Computed values

According to r2SCAN+rVV10, hexagonal CsAs₄O₆Cl in P6/mmm has a binding energy of the indirect exciton with the ions' screening of 0.3159 eV, a binding energy of the lowest exciton with the ions' screening of 0.3159 eV, a radius of the lowest exciton with the ions' screening of 3.9 Å, a share by which the ions weaken the lowest exciton's binding of 43 % and a phonon energy under which nine tenths of the ions' screening lies of 88 meV.

According to r2SCAN+rVV10, Tl2PbI4 in Cmmm has a binding energy of the indirect exciton with the ions' screening of 0.0473 eV, a binding energy of the lowest exciton with the ions' screening of 0.0473 eV, a radius of the lowest exciton with the ions' screening of 16.1 Å, a phonon energy under which nine tenths of the ions' screening lies of 13 meV, a share by which the ions weaken the lowest exciton's binding of 51 % and a ratio of the direct exciton's binding energy to the energy of the highest polar phonons of 4.65.

At the r2SCAN+rVV10 level, monoclinic InLi₄NaO₄ in P2/m shows a binding energy of the indirect exciton with the ions' screening of 0.2057 eV, a binding energy of the lowest exciton with the ions' screening of 0.2057 eV, a radius of the lowest exciton with the ions' screening of 4.8 Å, a share by which the ions weaken the lowest exciton's binding of 62 % and a phonon energy under which nine tenths of the ions' screening lies of 86 meV.

According to r2SCAN+rVV10, hexagonal YRbO₂ in P6₃/mmc has a binding energy of the indirect exciton with the ions' screening of 0.2127 eV, a binding energy of the lowest exciton with the ions' screening of 0.2127 eV, a radius of the lowest exciton with the ions' screening of 4.4 Å, a share by which the ions weaken the lowest exciton's binding of 59 % and a phonon energy under which nine tenths of the ions' screening lies of 65 meV.